Simulation summary

| Crystal | System | Theory | Remark | Result |
|---|---|---|---|---|
| OH/H-terminated Ge(100)-(2×1) (one of each per dimer, all OH on the same side of the dimer row) | band of the rock of CH3 bonded to N (mixed with the antisymmetric N-C stretch of CH3 bonded to N; the 3rd highest in wavenumber of 3 such; 6 modes per cell) at the reacting site after the step O-H* + Hf(NMe2)4 → O-Hf(NMe2)3* + HNMe2, A<sub>cell</sub> = 1.3 nm² | r²SCAN+rVV10 | the product may have lower forms | lowest harmonic frequency in the band 1078 1/cm; position of the band's highest-lying mode in the harmonic approximation 1115 1/cm |
| SiO<sub>2</sub>(101) (α-cristobalite, 4.9 single silanols/nm²) | band of the bend of OH bonded to Si (mixed with the Si-O stretch of OH bonded to Si; motion of the slab's own bonds; 5 modes per cell) at the reacting site after the step O-SiMe3* + BCl3 → O-BCl2* + SiMe3Cl (earlier: SiMe3(NMe2) binds at O-H and loses NMe2 as HNMe2), A<sub>cell</sub> = 1.6 nm² | r²SCAN+rVV10 | such values missed their lab check in r2SCAN+rVV10; the product may have lower forms | lowest harmonic frequency in the band 847 1/cm; position of the band's highest-lying mode in the harmonic approximation 914 1/cm; harmonic frequency (E ⊥ surface) 907 1/cm; harmonic wavenumber ν̃ probed by an in-plane electric field 869 1/cm |